When Ru3CoCa2B4 (P-4m2, #115) is calculated with DFT-r2SCAN, the shear modulus of elasticity is 49 GPa and the Young modulus is 126 GPa.
We ran G0W0 from r2SCAN (with r2SCAN's spin-orbit coupling added) on Ta2Zn3O8 (C2/c, #15) and found that its calculated direct QP gap (G₀W₀+SOC) is 5.85 eV and its lowest direct bandgap relative to the fundamental bandgap (one-shot GW with spin-orbit interaction) is 0.05 eV.
When a Sn4SbSe7(100) slab (Cm, #8) is calculated with RPBE, the surface energy per unit area is 0.0 J/m2.
We ran optB86b-vdW on NdTe2Se (Cmcm, #63) and found that its volumetric mass density is 6.85 g/cc, its energy above the convex hull of competing phases is -20 meV atom⁻¹ and its N(EF) is 0.17 per eV per atom.